Calculated properties

Within rev-vdW-DF2, the reaction (EtCp)* → cyclo[C(CHCH3)CHCHCHCH]* + H* on Al/Ir-terminated IrAl(110) (remark: not checked against measurements) is found to have a reaction energy (each species adsorbed separately) of -0.41 eV.
the reaction ZnCl* → Zn* + Cl* on Mo(110) was studied in rev-vdW-DF2 (remark: this method puts whole depositions too far uphill), where its reaction energy (each species adsorbed separately) equals -0.64 eV.
Within r2SCAN, Al on Si's site at the 30° Shockley partial in Si (space group Fd-3m) (Burgers vector 1/6⟨112⟩, line along ⟨110⟩, glide plane (111), core structure: glide set, with its core atoms paired along the line, one defect per 15.4 Å of line) is found to have a distance from Al to its nearest atom (at the core, charge -1) of 2.4 Å, a Löwdin charge of Al (at the core, charge -1) of 0.05 e, a distance of its best site from the core's centre (charge -1) of 3.3 Å and an excess Voronoi volume of its best site in the clean core (charge -1) of 5.3 %.
Within RPBE//r2SCAN+rVV10, the removal of one surface atom as RuOF4(g) on Ru(0001), with a quarter layer of O in hcp hollows (2×2), after adsorbing 7.9 F per nm² (1.01 nm² cell) (remark: not checked against measurements; an upper bound) is found to have a removal energy (at the easiest site found, with any ligands taken from the surface) of 4.65 eV.
Within transition-state theory with Eckart tunneling on r2SCAN-D4//ωB97X-D3(BJ), the gas-phase oxidative addition Ru(dmbd)(CO)2 + NH3 → RuH(dmbd)(NH2)(CO)2 (dmbd: 2,3-dimethylbutadiene) (remark: the same calculation in ωB97M-V missed its lab check on rates; may be far slower at low pressure) is found to have a log10 of the rate constant in cm³ molecule⁻¹ s⁻¹ (100 °C, high-pressure limit) of -23.1, a log10 of the rate constant in cm³ molecule⁻¹ s⁻¹ (200 °C, high-pressure limit) of -21.2, a log10 of the rate constant in cm³ molecule⁻¹ s⁻¹ (300 °C, high-pressure limit) of -19.9 and a log10 of the rate constant in cm³ molecule⁻¹ s⁻¹ (400 °C, high-pressure limit) of -18.9.
Within PBEsol, wurtzite ZnO containing 75 at.% magnesium relative to total cations (stress-free, one quasi-random Mg36Zn12O48 cell, uniform polarization reversal through the layered hexagonal structure) is found to have a spontaneous polarization (half the charge switched along c) of 76.7 μC/cm².
Within r2SCAN-D4//ωB97X-D3(BJ), gaseous Ir(PH3) (name: (phosphine)iridium) (remark: not checked against measurements; a ground state's spin is unsure) is found to have an adiabatic electron affinity of 0.79 eV and an anion vertical detachment energy of 0.85 eV.
the reaction MoO2Cl2(g) + 10 SiH3Cl(g) → MoSi2(s) + 6 SiCl2(g) + 2 SiO(g) + 15 H2(g) was studied in optB88-vdW//rev-vdW-DF2 (remark: this method missed its lab check, putting depositions too far uphill), where its electronic reaction energy equals 8.28 eV, its reaction free energy with each gas at 1 bar (200 °C) equals 0.51 eV, its reaction free energy with each gas at 1 bar (300 °C) equals -0.93 eV and its reaction free energy with each gas at 1 bar (400 °C) equals -2.39 eV.